Q: What does r2SCAN+U shifted to the HSE06 gap give for FeV(PO4)2F2 in P-1?
A: The refractive index at long wavelengths is 2.12, the electronic permittivity is 4.51, the refractive index at 589 nm is 2.38, the birefringence at long wavelengths is 0.403, the birefringence at 589 nm is 0.660 and the onset of direct absorption at 1 per μm is 2.58 eV.

Q: What does r2SCAN+rVV10 shifted to the HSE06 gap give for Cs7O2Br3 in I4/mmm?
A: The refractive index at long wavelengths is 1.70, the electronic permittivity is 2.89, the refractive index at 589 nm is 1.75, the birefringence at long wavelengths is 0.040, the birefringence at 589 nm is 0.074 and the onset of direct absorption at 1 per μm is 3.19 eV.

Q: What does r2SCAN shifted to the HSE06 gap give for sodium fluoroberyllate in #14?
A: The refractive index at long wavelengths is 1.31, the electronic permittivity is 1.72, the refractive index at 589 nm is 1.32, the birefringence at long wavelengths is 0.001, the birefringence at 589 nm is 0.001 and the Abbe number is 120.

Q: What does r2SCAN+rVV10 shifted to the HSE06 gap give for Ag2CO3 in C2/c?
A: The refractive index at long wavelengths is 1.98, the electronic permittivity is 3.91, the refractive index at 589 nm is 2.03, the birefringence at long wavelengths is 0.184, the birefringence at 589 nm is 0.205 and the onset of direct absorption at 1 per μm is 3.35 eV.